Calculated properties

LiSn₂Cl₅ (P1), +1% biaxial strain in the (001) plane by r2SCAN-L (remark: doubtful) -> hole mass (harmonic mean over directions) 1.222 m_e
Hf₇Mo (P4/mmm) by r2SCAN+SOC -> density of states within about 0.2 eV of the Fermi level 1.403 states/eV per atom
ordered Ta₀.₅Nb₀.₅Rh₃ (P4/mmm), -3% biaxial strain in the (001) plane by DFT-r2SCAN -> calculated band gap 0.00 eV
HfTaNb (P3m1) by DFT-HSE06 (remark: doubtful: it includes the strain energy of another functional's geometry) -> formation energy 0.07 eV/atom
Co6PtPd (Fm-3m) by PET-OMat-S (machine-learned potential) -> lowest optical phonon at the zone centre (negative if imaginary) 64.61 cm⁻¹
KCO₂H (Cmcm) by DFT-r2SCAN -> volume 13.6 Å³/atom
Mo4WAl (C2/m), -1% biaxial strain in the (001) plane by DFT-r2SCAN -> volume 15.3 Å³/atom
PtAg₅ (C2/m) by DFT-PBEsol -> density of states within about 0.2 eV of the Fermi level 0.333 states/eV per atom
Hf₃Pb (Cmcm) by vdW-DF3-opt1 -> density of states within about 0.2 eV of the Fermi level 0.775 states/eV per atom
MgLa₃N (Pmmm), -1% biaxial strain in the (010) plane by DFT-HSE06 -> volume 28.0 Å³/atom
C₁₈H₁₀Cl₂N₂O₄ (P2₁/c), at 2 GPa by r2SCAN+D3(BJ) (remark: doubtful: a label or description may not fit the structure that was computed) -> shortest distance from H to its first shell of neighbours 1.076 Å, longest distance from H to its first shell of neighbours 1.089 Å
YAlN₂ (C2/m) by DFT (LDA) (remark: doubtful: it includes the strain energy of another functional's geometry) -> formation energy -1.60 eV/atom
γ-SeO₂ by TASK -> calculated band gap 4.60 eV
Ag₅Al₄ (Immm), -1.2% biaxial strain in the (010) plane by DFT-r2SCAN -> density of states within about 0.2 eV of the Fermi level 0.321 states/eV per atom, energy relative to the unstrained cell 0.410 meV/atom, mean in-plane stress, positive in tension -0.395 GPa
ordered SnS₀.₅Se₀.₅, 2D form by PBE0@PBE -> calculated smallest direct gap 1.889 eV
SrBiO3 (P21/c) by mBJ -> median energy of the optical transitions 4.396 eV
Hf2WS2Se4 (P3m1), -1.2% uniaxial strain along [1-100] by r2SCAN+rVV10 -> energy relative to the unstrained cell 1.435 meV/atom, uniaxial stress, positive in tension -1.597 GPa
lithium niobate-type MgTiO₃ by HSE06+BSE -> binding energy of the lowest direct exciton 0.920 eV, energy of the lowest bright exciton 4.532 eV, refractive index at 589 nm with excitons 2.289; vs experiment: MgTiO3 (geikielite (hexagonal), R-3): refractive index = 2.19 (mean index)
AuNiO₂ (C2/c) by DFT-PBEsol -> net magnetic moment 0.19 μB/atom
Ce₂RhGe (P2₁/m) by MACE-MPA-0 (machine-learned potential) (remark: without LO-TO splitting) -> highest zone-center phonon frequency 147 cm-1
C30H32N2O2 (P-1) by HSE06+D3(BJ) (remark: doubtful: the cell isn't fully relaxed) -> lowest optical phonon at the zone centre (negative if imaginary) 38.93 cm⁻¹
Mo₄Rh₈Co₃Ni (Cm) by DFT-PBEsol -> density of states within about 0.4 eV of the Fermi level 0.839 states/eV per atom, spin polarisation near the Fermi level -2.66 %, largest spin moment on one atom 0.741 μB
NbW₃Se₆Te₂ (P-6m2) by PBEsol+DMFT -> largest lasting moment of a d shell in the paramagnet 0.276 μB, largest instantaneous moment of a d shell 1.754 μB, mass enhancement of the quasiparticles 1.130
Zr₅Ni₂Rh (P-4m2) by GAM -> formation energy -0.14 eV/atom